## Zn₃CdAs₄O₁₄ (P1)
WC results
remark: doubtful: it includes the strain energy of another functional's geometry
energy relative to the composition-weighted average of Zn₂As₂O₇ and Cd₂As₂O₇ in their C2/c forms: -7.778 meV/atom